| Crystal | Space group | System | Method | Remark | Surface energy [J/m2] |
|---|---|---|---|---|---|
| cubic Y3Al | Pm-3m, no. 221 | (100) facet | r2SCAN meta-GGA | - | 1.00 |
| BaMg8Hg16Cd7S32 | I-42m | (110) surface | r2SCAN meta-GGA | - | 0.37 |
| orthorhombic YbAu3 | Pmmn, no. 59 | (021) facet | GGA-PBEsol | - | 0.97 |
| triclinic Zn3Al2Te6 | P1, no. 1 | (-111) facet | r²SCAN+rVV10 | - | 0.56 |
| NiBe | Pm-3m | (310) surface, no spin | r2SCAN meta-GGA | - | 2.78 |
| full-Heusler Co2VSi | - | (211) facet | r2SCAN meta-GGA | - | 2.58 |
| rhombohedral MgNi4O8 | R-3m, no. 166 | (01-15) facet | r²SCAN+U | may be polar | 1.14 |
| CaLaGa3OS6 | P21 | (10-2) surface | r2SCAN meta-GGA | - | 0.68 |
| Cu3ScSe3 | R-3 | (0001) surface | r2SCAN meta-GGA | - | 0.31 |
| orthorhombic C2N2S | Cmce, no. 64 | (010) facet | r²SCAN+rVV10 | - | 0.11 |
| In2GeS | I-42d | (101) surface | r²SCAN+rVV10 | - | 0.75 |
| orthorhombic LuNiSi2 | Cmcm, no. 63 | (111) facet, no spin | r2SCAN meta-GGA | - | 1.63 |
| rhombohedral Mn3Co4Si | R-3m, no. 166 | (01-18) facet | r2SCAN meta-GGA | - | 2.43 |
| Heusler Co2TiGa | - | (111) facet | r2SCAN meta-GGA | - | 2.67 |
| tetragonal ScCu3 | I4/mmm, no. 139 | (101) facet | r2SCAN meta-GGA | - | 1.58 |
| monoclinic Pt3Bi4Te2 | C2/m, no. 12 | (001) facet | r²SCAN+D4 | - | 0.38 |